DFT results

HSE06//r2SCAN+rVV10 predicts that the removal of one surface atom as GeCl(g) on H-terminated Ge(110) (one H per top Ge atom) with 4.4 H per nm² replaced by Cl (1.36 nm² cell) (remark: not checked against measurements; an upper bound) has a lowest-energy removal cost among the sites examined, any ligands taken off the surface of 4.12 eV.

r2SCAN+rVV10 gives halite-type AlN with dysprosium replacing 25% of the host cations (stress-free, one quasi-random Al36Dy12N48 cell) a unit-cell volume per cation site of 20.64 Å³.

TASK on r2SCAN geometries gives Te-doped InN (P63mc, 1.39% of N sites substituted, 4.5×10²⁰ cm⁻³) (periodic array of neutral dopants, at the undoped r2SCAN lattice, no spin-orbit coupling) (remark: the same calculation in HSE06 missed its lab check) a shift of the absorption onset to higher energy on filling the rigid bands of the undoped host with as many electrons of 1.279 eV, an electron effective mass from the plasma frequency (undoped host, rigid bands, same n) of 0.308 mₑ and an unscreened plasma frequency ħω_p (rigid-band model of the undoped host, same electron density) of 1.41 eV.

BEEF-vdW on rev-vdW-DF2 geometries predicts that an ordered monolayer of the phosphonic acid C12H11O3P (R-PO(OH)2 → RPO3H* + H*, R = biphenyl-4-yl, H* on a surface anion) on bare GaN(10-10) (4.06 molecules per nm², 2 per cell) (remark: not checked against measurements; protons moved, so the layer isn't quite the equation's product) has a reaction energy per molecule relative to the uncoated surface and gas-phase molecules (negative = favorable) of -4.44 eV.

r2SCAN ΔSCF gives a Zn atom (with a share of the trapped electrons; neighbours O at 2.03, 2.03 and 2.10 Å; nearest metal Ga at 2.49 Å; 1.74 Å from the defect) at an O vacancy holding one H (charge -1; as H on metal; the missing O was bonded to 1 Ga and 2 Zn; nearest metals Ga at 1.6 Å, Zn at 1.7 Å, Zn at 2.3 Å, Zn at 3.1 Å and Zn at 3.2 Å) in In-Ga-Zn oxide (amorphous, 1:1:4 metal atomic ratio) (remark: not checked against measurements; a learned potential made the glass; metals trap two of the electrons, and in HSE06 such forms are almost never as stable as charge +1; without the cell's charged background, about 0.2 eV higher per unit of positive charge) a XPS chemical shift ΔEb of the Zn 2p level relative to its mean in the defect-free film of -0.01 eV.

r2SCAN+rVV10 gives a single Co adatom on Ag(110) (remark: this method missed its lab check on metal adatoms; one such structure, met by chance) an adsorption energy relative to the gas-phase atom after incorporation into or restructuring of the surface of -3.350 eV.

ωB97M-V//ωB97X-D3(BJ) predicts that the reactant complex of the gas-phase protolysis Al(N(CH3)2)3 + CH3SH → Al(N(CH3)2)2(CH3S) + HN(CH3)2 (singlet) (remark: not checked against measurements) has an enthalpy change from the free reactants at 298 K of -43.5 kJ/mol.

PBEsol on r2SCAN+rVV10 geometries predicts that a free-standing ZrO2 slab (parent phase: polar orthorhombic Pca21, orientation: (001), cation layers: 6) (polar axis c, 1×2 cell, with 2 × (OH⁻ added on the positive face and H⁺ added on the negative face), doped with 2 Gd for Zr and 1 O vacancy per 53 Å² cell, dopants in the outermost cation layer at the polarization's negative face) (remark: the same calculation in r2SCAN+rVV10 missed its lab check; includes a lasting rearrangement of the host; the doped film is only metastable with the dopants in the middle; includes a rearrangement of a face with the dopants in the middle) has a dopant segregation energy ΔE_seg from the slab centre (negative when favoured) of -0.234 eV per Gd.

PBEsol ΔSCF on HSE06 geometries predicts that an N atom (bonded to 2 Si at 1.73 to 1.74 Å and 1 Ga at 1.88 Å; 2.9 Å from the defect's centre; 1.1 Å into the amorphous Si3N4 from the interface at the metal face (0001) of Al0.25Ga0.75N) at an N dangling bond (backed by two Si and one Ga) (charge -1; 1.3 Å into the amorphous Si3N4 from the interface at the metal face (0001) of Al0.25Ga0.75N) in a stack of Si3N4/Al0.25Ga0.75N (polar faces) (remark: atoms' shifts narrowly missed their lab check; one small model of the interface; includes this model's interface dipole) has a ΔBE(N 1s) vs. the interior average of defect-free Al0.25Ga0.75N of -0.99 eV, an initial-state (IS) core-level shift ΔEIS of N 1s, with the mean binding energy inside the defect-free Al0.25Ga0.75N taken as zero of -1.36 eV and a total N 1s BE shift minus its initial-state part (ref. mean line inside defect-free Al0.25Ga0.75N) of 0.37 eV.

PBEsol on rescaled r2SCAN geometries gives interstitial F in Nb4N3 (I4/mmm) (most stable site, F taken from F2 gas) (remark: not checked against measurements; the lowest interstitial has a host atom off its site, which may take a high barrier to reach) a solution energy without ZPE correction of -0.99 eV and a heat of solution with the ZPE correction calculated in r2SCAN of -0.98 eV.

r2SCAN+rVV10 gives the reaction W-O + NH3 → W-NH2 + H-O of one molecule with one W-O bond in amorphous phase of WO3 (at one 1.93 Å bond picked as typical, with the attacked W bonded to 6 O, and the leaving O to 2 W at an angle of 109° to the bond) (remark: this method missed its lab check on reaction energies; a learned potential made the glass; its cells are open ones, with large voids; the search is unsure in glasses with a metal; the attacked bond doesn't fully break) a change in Gibbs free energy on reaction at 1 bar per gaseous species and 25 °C of 0.56 eV, a change in Gibbs free energy on reaction at 1 bar per gaseous species and 400 °C of 1.17 eV and a change in Gibbs free energy on reaction at 1 bar per gaseous species and 900 °C of 1.94 eV.

HSE06 on r2SCAN geometries predicts that a Ga atom (bonded to 4 O; 3.38 Å from the defect) at an O vacancy holding one H (charge +1; as H on metal; the missing O was bonded to 2 In and 1 Ga; nearest metals In at 1.9 Å, In at 2.1 Å, Ga at 2.7 Å, Ga at 3.1 Å and Ga at 3.4 Å) in In-Ga-Zn oxide (amorphous, 3:2:1 metal atomic ratio) (remark: such values missed their lab check; a learned potential made the glass; the sign means little, as η is near 1) has a gallium-71 quadrupolar coupling C_Q of 20.4 MHz.

LAK on r2SCAN geometries gives a Ga atom (bonded to 4 O; 3.96 Å from the defect) at an O vacancy (charge 0; the missing O was bonded to 3 Ga; nearest metals Ga at 1.6 Å, Ga at 1.6 Å, Ga at 2.7 Å, Ga at 3.1 Å and Ga at 3.6 Å) in Ga2O3 (amorphous) (remark: such values missed their lab check; a learned potential made the glass) a gallium-71 quadrupolar coupling C_Q of -24.8 MHz.

HSE06 on r2SCAN geometries gives an O atom (bonded to 1 In and 2 Ga; 2.83 Å from the defect) at an O vacancy holding one H (charge -1; as H on metal; the missing O was bonded to 2 In and 2 Ga; nearest metals In at 1.8 Å, Ga at 2.0 Å, In at 2.1 Å, Ga at 2.5 Å and Ga at 3.7 Å) in amorphous In-Ga oxide (In:Ga = 1:2) (remark: such values missed their lab check; a learned potential made the glass; metals trap two of the electrons, and in HSE06 such forms are almost never as stable as charge +1) a ¹⁷O quadrupole coupling constant (C_Q) of 5.07 MHz.

DFT-r2SCAN predicts that cleavage on the (110) plane of CaO (Fm-3m) (cut between atomic planes 1.69 Å apart, with Ca and O outermost on both sides) (remark: on a k-mesh that may miss the band edges) has a calculated band gap at a rigid opening of 0.15 Å of 4.16 eV, a calculated band gap at a rigid opening of 0.3 Å of 4.08 eV, a calculated band gap at a rigid opening of 0.45 Å of 3.97 eV, a calculated band gap at a rigid opening of 0.6 Å of 3.86 eV, a calculated band gap at a rigid opening of 0.8 Å of 3.72 eV and a calculated band gap at a rigid opening of 1.05 Å of 3.60 eV.

r2SCAN+rVV10 gives a parallel-plate capacitor of wurtzite-type Al0.75Sc0.25N(0001) with both V(110) plates grounded (8 cation planes thick, ordered alloy with zigzag chains of the rarer cation, bcc V strained to fit the film, single domain) (remark: not checked against measurements) a lower principal misfit strain in the electrode fitted to the film (+ tensile, − compressive) of -1.3 % and a first principal strain ε1 of the electrode lattice-matched to the film (tension positive) of 5.3 %.